First-principles data

1. unpassivated germanium (100) in the p(2×2) tilted-dimer structure, surface Ge atom (bonded to 4 Ge, and to Al of the adsorbate; 1.6 Å below the adsorbate-free surface's top heavy atom) beside intact adsorbed AlMe3, at a coverage of 0.78/nm²: r²SCAN ΔSCF on r²SCAN+rVV10 geometries (remark: its lab check passed, but had no case like this; a 3p hole stands in for the 3d one; at best metastable, as a reacted form is lower) Ge 3d5/2 BE (vs. E_vac of the adsorbate-free surface, one-point calibration to experiment) 34.00 eV, Ge 3d5/2 BE shift from the substrate signal 0.20 eV, Ge 3d5/2 XPS shift due to initial-state effects, measured from the substrate's own peak 0.24 eV, Ge 3d5/2 XPS shift due to final-state effects, measured from the substrate's own peak -0.04 eV